Simulation summary

Task: estimate the CCSD(T)//ωB97X-D3(BJ) result for the gas-phase proton-transfer reaction SiHCl2I + HI → SiCl2I2 + H2 (remark: the same calculation in ωB97M-V missed its lab check on activation energies; its basis overbinds saddles with such heavy atoms, so the barrier is probably too low).
Answer: activation enthalpy at 298 K (from separated reactants, singlet path) 184.5 kJ/mol

Q: What does CCSD(T)//ωB97X-D3(BJ) give for the gas-phase protolysis Ta(CH3)Cl4 + HCl → TaCl5 + CH4 (remark: the same calculation in ωB97M-V missed its lab check on activation energies; its basis overbinds saddles with such heavy atoms, so the barrier is probably too low)?
A: The activation enthalpy at 298 K (from separated reactants, singlet path) is 27.8 kJ/mol.

Task: estimate the CCSD(T)//ωB97X-D3(BJ) result for the gas-phase oxidative addition Rh(MeCp) + CH3OH → RhH(CH3O)(MeCp) (remark: the same calculation in ωB97M-V missed its lab check on activation energies; its basis overbinds saddles with such heavy atoms, so the barrier is probably too low).
Answer: activation enthalpy at 298 K (from separated reactants, singlet path) -32.2 kJ/mol

Task: estimate the r2SCAN-D4//ωB97X-D3(BJ) result for the homogeneous gas reaction in which Al(CH3)2Cl and SnCl4 swap ligands to yield Al(CH3)Cl2 and Sn(CH3)Cl3 (remark: not checked against measurements).
Answer: activation enthalpy at 298 K (from separated reactants, singlet path) -12.9 kJ/mol

Q: What does PBE0-D3(BJ)//ωB97X-D3(BJ) give for the gas-phase protolysis CrO2Cl2 + (CH3)2NNH2 → CrO2(CH3N(CH3)NH)Cl + HCl (remark: the same calculation in ωB97M-V missed its lab check on activation energies; part of the path wasn't followed, so the barrier may be higher)?
A: The activation enthalpy at 298 K (from separated reactants, singlet path) is 13.3 kJ/mol.

Q: What does PBE0-D3(BJ)//ωB97X-D3(BJ) give for the gas-phase proton-transfer reaction GeH2(NH2)2 + NH3 → GeH(NH2)3 + H2 (remark: the same calculation in ωB97M-V missed its lab check on activation energies)?
A: The activation enthalpy at 298 K (from separated reactants, singlet path) is 146.4 kJ/mol.

Q: What does ωB97M-V//ωB97X-D3(BJ) give for the gas-phase oxygen transfer Pt(CH3)2(CO)2 + N2O → PtO(CH3)2(CO)2 + N2 (remark: this method missed its lab check on activation energies; a far lower saddle may exist)?
A: The activation enthalpy at 298 K (from separated reactants, singlet path) is 214.1 kJ/mol.

Task: estimate the PBE0-D3(BJ)//ωB97X-D3(BJ) result for the gas-phase protolysis RhF6 + CH3C(O)OH → Rh(CH3C(O)O)F5 + HF (remark: the same calculation in ωB97M-V missed its lab check on activation energies).
Answer: activation enthalpy at 298 K (from separated reactants, quartet path) 3.9 kJ/mol